First-principles data

compound & case & method & remark & adsorption energy of the intact molecule, negative when bound [eV] \\
\hline
clean W(110) & (cyclopentadienyl)trimethoxohafnium adsorbed on a full inhibitor layer of aniline (bound by aniline → C6H6N* + ½ H2; 2.0 per nm²), less one molecule per cell,, 1.48 nm² periodic slab model & optB88-vdW//r2SCAN+rVV10 & not checked against measurements & -2.69 \\
clean Cu(111) & tricarbonyl(trimethylenemethane)ruthenium adsorbed on a full inhibitor layer of hexafluoroacetylacetone (enol) (bound by Hhfac → C5HO2F6* + ½ H2; 2.7 per nm²), 1.48 nm² periodic slab model & optB88-vdW//r2SCAN+rVV10 & not checked against measurements & -0.53 \\